Task: estimate the r2SCAN on HSE06 geometries result for Cu substituting for Ti (CuTi) in anatase TiO2 (I41/amd, #141) (charge -2, spin 1/2, about C2v symmetry, nucleus: Cu with 6 O at 1.95 to 2.32 Å, part of the defect and with the most spin) (remark: transition-metal guests' couplings missed their lab check; the orbital term is left out, and may be large).
Answer: ⁶³Cu anisotropic hyperfine constant b (A∥ = a + 2b) -254 MHz

Task: estimate the r2SCAN on HSE06 geometries result for Cu on Ga's site in β-Ga2O3 (C2/m) (charge 0, spin 1, on the Ga site with 6 O at a mean 2.00 Å, about Cs symmetry, nucleus: Cu with 6 O at 1.94 to 2.05 Å, part of the defect and with the most spin) (remark: transition-metal guests' couplings missed their lab check; the orbital term is left out, and may be large).
Answer: ⁶³Cu anisotropic hyperfine constant b (A∥ = a + 2b) -12.1 MHz

Q: What does r2SCAN on HSE06 geometries give for Cu substituting for Hf (CuHf) in m-HfO2 (charge -2, spin 1/2, about C1 symmetry, nucleus: Cu with 4 O at 1.91 to 2.11 Å, part of the defect and with the most spin) (remark: transition-metal guests' couplings missed their lab check; the orbital term is left out, and may be large)?
A: The ⁶³Cu anisotropic hyperfine constant b (A∥ = a + 2b) is -256 MHz.

Q: What does r2SCAN on HSE06 geometries give for interstitial Cu (Cu_i) in alpha-quartz SiO2 (charge +2, spin 1/2, about C1 symmetry, nucleus: Cu with 4 O at 1.89 to 2.26 Å, part of the defect and with the most spin) (remark: transition-metal guests' couplings missed their lab check; the orbital term is left out, and may be large)?
A: The ⁶³Cu anisotropic hyperfine constant b (A∥ = a + 2b) is 264 MHz.

Q: What does r2SCAN on HSE06 geometries give for interstitial Cu (Cu_i) in sapphire (Al2O3) (charge +2, spin 1/2, about Ci symmetry, nucleus: Cu with 6 O at 1.93 to 2.06 Å and 2 Al at 2.25 Å, part of the defect and with the most spin) (remark: transition-metal guests' couplings missed their lab check; the orbital term is left out, and may be large)?
A: The ⁶³Cu anisotropic hyperfine constant b (A∥ = a + 2b) is -249 MHz.

Q: What does DD-PBE0 on HSE06 geometries give for Cu on In's site in bixbyite In2O3 (Ia-3) (charge -1, spin 1/2, on the In site with 6 O at a mean 2.19 Å, about C2 symmetry, nucleus: Cu with 4 O at 1.99 to 2.17 Å, part of the defect and with the most spin) (remark: transition-metal guests' couplings missed their lab check; the orbital term is left out, and may be large)?
A: The ⁶³Cu anisotropic hyperfine constant b (A∥ = a + 2b) is -289 MHz.

Q: What does r2SCAN on HSE06 geometries give for the Cu-vacancy pair (CuZn–VZn) in wurtzite ZnO (P63mc, #186) (charge 0, spin 3/2, about C1 symmetry, nucleus: Cu with 4 O at 1.82 to 1.94 Å, part of the defect and with the most spin) (remark: transition-metal guests' couplings missed their lab check; another electronic state than HSE06's; sensitive to the k-mesh; rough, as it's sensitive to the k-mesh; the orbital term is left out, and may be large)?
A: The ⁶³Cu anisotropic hyperfine constant b (A∥ = a + 2b) is -19.0 MHz.

Q: What does DD-PBE0 on HSE06 geometries give for Cu on Si's site in zinc-blende SiGe (F-43m) (an ordered alloy, charge 0, spin 1/2, about Cs symmetry, nucleus: Cu with 4 Ge at 2.33 to 2.39 Å, part of the defect, 2.39 Å from the atom with the most spin) (remark: transition-metal guests' couplings missed their lab check; not the lowest state that a search found; not HSE06's ground state; probably depends on the cell's size; a mean over unlike nuclei or directions; sensitive to the k-mesh; rough, as it's sensitive to the k-mesh; the orbital term is left out, and may be large)?
A: The ⁶³Cu anisotropic hyperfine constant b (A∥ = a + 2b) is 45.2 MHz.